Ba3CaSn2O8 (P-3m1) | HSE06 | volumetric mass density: 5.450 g/cc | average nearest-neighbour interatomic distance: 2.095 Å | length of lattice vector a: 6.125 Å | cell parameter along the c axis: 7.667 Å | mean Sn-site bond distance (CN = 4): 1.940 Å
AlAsPSc (Cm) | r2SCAN | volumetric mass density: 3.525 g/cc | average nearest-neighbour interatomic distance: 2.420 Å | length of lattice vector a: 13.76 Å | b-axis length: 3.923 Å | cell parameter along the c axis: 6.373 Å | cell angle beta (conventional cell): 103.1 degrees
MgIn2SnO6 (P-3m1) | HSE06+D3 | volumetric mass density: 6.057 g/cc | average nearest-neighbour interatomic distance: 2.059 Å | length of lattice vector a: 3.326 Å | cell parameter along the c axis: 13.41 Å | mean In-site bond distance (CN = 4): 2.038 Å
Au₃Mg₄Sb (I4/mmm) | PBEsol | volumetric mass density: 8.971 g/cc | average nearest-neighbour interatomic distance: 2.833 Å | length of lattice vector a: 4.801 Å | cell parameter along the c axis: 13.01 Å | mean Mg-site bond distance (CN = 14): 3.092 Å
Co₂Ir₃Pt₅Si₅ (R3m) | r2SCAN | volumetric mass density: 13.01 g/cc | average nearest-neighbour interatomic distance: 2.411 Å | length of lattice vector a: 3.668 Å | cell parameter along the c axis: 59.48 Å | mean Ir-site bond distance (CN = 8): 2.627 Å
CrPd4Au3 (I4/mmm), spins alternating (101) planes | PBEsol | volumetric mass density: 14.52 g/cc | average nearest-neighbour interatomic distance: 2.742 Å
Ca₂GeSe₄ (P2₁/m) | HSE06 | volumetric mass density: 4.208 g/cc | average nearest-neighbour interatomic distance: 2.523 Å | length of lattice vector a: 6.870 Å | b-axis length: 7.015 Å | cell parameter along the c axis: 8.029 Å | cell angle beta (conventional cell): 107.1 degrees
TiFeCoGa (F-43m) | PBEsol | volumetric mass density: 8.204 g/cc | average nearest-neighbour interatomic distance: 2.481 Å | length of lattice vector a: 5.730 Å | mean Ga-site bond distance (CN = 8): 2.481 Å